Simulation summary

trigonal Mg3Al3Si2TaO14 (space group P321); HSE06 hybrid DFT; calculated smallest direct gap 6.270 eV
orthorhombic SrFeAl2 (space group Cmcm); HSE06 hybrid DFT (remark: not the ground state); density of states within about 0.2 eV of the Fermi level 0.412 states/eV per atom; spin polarisation near the Fermi level -11.37 %; largest spin moment on one atom 3.014 μB